Computed values

compound; symmetry; theory; formation energy [eV/atom]
C12H10Cl2CdN2O4; P-1; r2SCAN+D3(BJ); -0.46